{"compound": "MnO6TeTl", "space_group": "P312", "method": "r2SCAN meta-GGA", "shear modulus [GPa]": 46, "Young's modulus [GPa]": 118}
{"compound": "TmIrO4", "space_group": "P2/c", "method": "r2SCAN meta-GGA", "shear modulus [GPa]": 52, "Young's modulus [GPa]": 142}
{"compound": "CMn3Zn", "space_group": "Pm-3m", "method": "r2SCAN meta-GGA", "shear modulus [GPa]": 92, "Young's modulus [GPa]": 221}
{"compound": "Fe2Ni5Zr2", "space_group": "C2/m", "method": "r2SCAN meta-GGA", "shear modulus [GPa]": 67, "Young's modulus [GPa]": 180}
{"compound": "BiOSc2", "space_group": "P4/nmm", "method": "r2SCAN meta-GGA", "shear modulus [GPa]": 38, "Young's modulus [GPa]": 100}
{"compound": "CuSb3Zr5", "space_group": "P63/mcm", "method": "r2SCAN meta-GGA", "shear modulus [GPa]": 74, "Young's modulus [GPa]": 185}
{"compound": "Li2PdSb", "space_group": "F-43m", "method": "r2SCAN+rVV10", "shear modulus [GPa]": 33, "Young's modulus [GPa]": 87}
{"compound": "YPd3S4", "space_group": "Pm-3n", "method": "r2SCAN meta-GGA", "shear modulus [GPa]": 29, "Young's modulus [GPa]": 80}